First-principles data

With r2SCAN+rVV10 with HSE06 band edges, we obtain for a Ca<sub>3</sub>SiO (110) [Pnma]/CaF<sub>2</sub> (111) [Fm-3m] junction, fit 3 a band offset VBM(Ca<sub>3</sub>SiO) − VBM(CaF<sub>2</sub>) of 7.80 eV and a band offset CBM(Ca<sub>3</sub>SiO) − CBM(CaF<sub>2</sub>) of -1.14 eV.